Computed values

At the one-shot HSE06 on r²SCAN+rVV10 orbitals and geometries level, an isolated slab with 8 metal-atom layers built from bulk ferroelectric Pca21 ZrO2 in the (011) orientation (polar axis along c, under -1.5% biaxial strain, clean surfaces) (remark: not checked against measurements; it may have no barrier to the lower form; only metastable; the k-mesh can miss a band edge) shows an electron affinity from the bulk CBM at the positive polar surface of 0.74 eV and a bulk-referenced electron affinity (negative polarization face) of 2.52 eV.

According to one-shot HSE06 on r²SCAN+rVV10 orbitals and geometries, an isolated slab with 10 metal-atom layers built from bulk ferroelectric Pca21 Hf0.5Zr0.5O2 in the (111) orientation (Ps along c, interleaved Hf and Zr atomic layers, each surface carrying 4 H2O and the positive one donating 1 H⁺ to the negative one, counts per 45 Å² cell) (remark: not checked against measurements; some molecules are loosely bound and turn easily; sensitive to the arrangement of H; the k-mesh can miss a band edge) has an electron affinity from the bulk CBM at the positive polar surface of 0.86 eV and a bulk-referenced electron affinity (negative polarization face) of 0.01 eV.